{"formula": "MgNi2Sn", "sg": "Fm-3m", "xc": "r2SCAN", "E_form [eV per atom]": -0.23}
{"formula": "NaMo2O5", "sg": "C2/m", "xc": "r2SCAN", "E_form [eV per atom]": -2.02}
{"formula": "Mn2CoAu", "sg": "P4/nmm", "xc": "r2SCAN", "E_form [eV per atom]": -0.22}
{"formula": "SrScS2", "sg": "R-3m", "xc": "r2SCAN", "E_form [eV per atom]": -2.21}
{"formula": "ordered Mg0.5Cd0.5Te", "sg": "I-42d", "xc": "r2SCAN+rVV10", "E_form [eV per atom]": -0.77}
{"formula": "Sr5Rh16O32", "sg": "P2/m", "xc": "r2SCAN", "E_form [eV per atom]": -1.38}
{"formula": "Li17In21O40", "sg": "Cm", "xc": "r2SCAN", "E_form [eV per atom]": -1.91}
{"formula": "Mn2CoGe", "sg": "Imm2", "xc": "r2SCAN", "E_form [eV per atom]": -0.14}
{"formula": "CaCd(O2)2", "sg": "P21/c", "xc": "r2SCAN", "E_form [eV per atom]": -1.39}
{"formula": "WGa2", "sg": "Cmcm", "xc": "r2SCAN", "E_form [eV per atom]": 0.05}
{"formula": "CsPd2Sb", "sg": "Pmmn", "xc": "r2SCAN+rVV10", "E_form [eV per atom]": -0.48}
{"formula": "CaLaN3", "sg": "Cm", "xc": "r2SCAN", "E_form [eV per atom]": -1.01}
{"formula": "ordered Sn0.25Ge0.5Si0.25", "sg": "P-4m2", "xc": "r2SCAN", "E_form [eV per atom]": 0.07}
{"formula": "Zr7C6", "sg": "R-3", "xc": "PBEsol", "E_form [eV per atom]": -0.92}
{"formula": "LiLu15Ti7MoO40", "sg": "P1", "xc": "r2SCAN", "E_form [eV per atom]": -3.49}
{"formula": "MgBeS2", "sg": "Pna2_1", "xc": "r2SCAN", "E_form [eV per atom]": -1.40}
{"formula": "FrTh2As3", "sg": "P-3m1", "xc": "r2SCAN+rVV10", "E_form [eV per atom]": -1.29}
{"formula": "Zr5SiBi3", "sg": "P6_3/mcm", "xc": "r2SCAN", "E_form [eV per atom]": -0.61}
{"formula": "Sc6Mg2B8F", "sg": "P3m1", "xc": "r2SCAN", "E_form [eV per atom]": -0.95}
{"formula": "CoIrGa2", "sg": "Fm-3m", "case": "without spin polarization", "xc": "r2SCAN", "E_form [eV per atom]": -0.29}
{"formula": "BaSrCa5Bi2SiO6", "sg": "Cmcm", "xc": "r2SCAN", "E_form [eV per atom]": -2.61}
{"formula": "BiMgSbO6", "sg": "P4_2nm", "xc": "r2SCAN+rVV10", "E_form [eV per atom]": -1.73}
{"formula": "NbGa2Al", "sg": "I-4m2", "xc": "r2SCAN", "E_form [eV per atom]": -0.42}
{"formula": "LaPd6Sn", "sg": "P4/mmm", "xc": "r2SCAN", "E_form [eV per atom]": -0.63}